Computed values

Formula & Method & Remark & Result \\
\hline
WF$_{5}$* on W(110) & optB88-vdW//rev-vdW-DF2 & the same calculation in rev-vdW-DF2 missed its lab check & adsorption energy (negative if bound) -3.90 eV; formation energy (against W(s), HF(g) and H2(g)) -5.14 eV \\
the gas-phase dissociation B(allyl)Me2⁻ → B(allyl)Me + CH3⁻ & ωB97M-V//ωB97X-D3(BJ) & not checked against measurements; the ion is at best metastable & dissociation energy at 0 K 2.93 eV \\